1. Mn5Co3 [Cmmm, #65]: OFR2 density 8.67 g/cm³, states at Fermi level 0.51 per eV per atom
2. Fe9Co7 [Pm-3m]: r²SCAN root-mean-square Fermi velocity 9.35 10⁵ m/s, plasma frequency along a 6.38 eV, plasma frequency along b 6.38 eV, plasma frequency along c 6.38 eV
3. (10-10) Cs3Hg2MnCl9 surface [P-3m1, #164]: r2SCAN+rVV10 semilocal ionisation energy 5.64 eV, semilocal electron affinity 5.49 eV
4. AgCuSe2 [C2/m, #12]: r²SCAN net moment 0.0 μB per atom